Simulation summary

According to r2SCAN+rVV10, the band of the bend of SiH bonded to three Si (2 modes per cell) at the reacting site before the step Si-H* + HfCl4 → Si-Cl* + HfHCl3 on Si(100)-(2×1) with the dangling bond of each dimer atom saturated by H (1.2 nm² cell) (remark: not checked against measurements; this method's intensities are noisy on Si and Ge, and weak ones by twofold or more) has an infrared band strength per cell for out-of-plane polarisation of 0.9 km/mol.
At the r2SCAN + SOC + Boltzmann transport with a constant mean free path level, Zr5Te4 (I4/m) (r2SCAN structure) (remark: the same calculation in r2SCAN missed its lab check) shows an apparent carrier density 1/(e·abs(⟨RH⟩)) at 295 K of 3.86 ×10²² cm⁻³ and a Hall mobility per nanometre of carrier mean free path (T = 295 K) of 0.622 cm²/Vs.